compound, symmetry, case, method, remark, axial hyperfine parameter b of ⁹¹Zr (defined by A∥ = a + 2b) [MHz]
monoclinic ZrO2, -, "N substitutional on O (N_O), charge 0, spin 1/2, on the O site with 3 Zr at a mean 2.09 Å, about C1 symmetry, nucleus: Zr with 6 O at 2.05 to 2.27 Å and 1 N at 2.12 Å, 2.12 Å from the atom with the most spin", PBEsol on HSE06 geometries, this charge is never the stable one; the isotropic part lacks core polarization, -0.73
ordered Hf0.5Zr0.5O2, Pc, "Hf vacancy (V_Hf), polar orthorhombic phase, Hf and Zr in alternate (001) planes, charge -3, spin 1/2, about C1 symmetry, nucleus: Zr with 7 O at 2.03 to 2.31 Å, 4.14 Å from the atom with the most spin", DD-PBE0 on HSE06 geometries, this charge is never the stable one; the isotropic part lacks core polarization, -3.45
α-Al2O3, -, "Zr substitutional on Al (Zr_Al), charge 0, spin 1/2, about C1 symmetry, nucleus: Zr with 6 O at 1.99 to 2.19 Å, part of the defect and with the most spin", HSE06, "hardly checked against measurements for such a metal; the orbital term is left out, and may be large; the isotropic part lacks core polarization", 27.7
monoclinic HfO2, -, "Zr substitutional on Hf (Zr_Hf), charge -1, spin 1/2, about C1 symmetry, nucleus: Zr with 7 O at 2.11 to 2.30 Å, part of the defect and with the most spin", HSE06, "hardly checked against measurements for such a metal; the orbital term is left out, and may be large; the isotropic part lacks core polarization", -13.5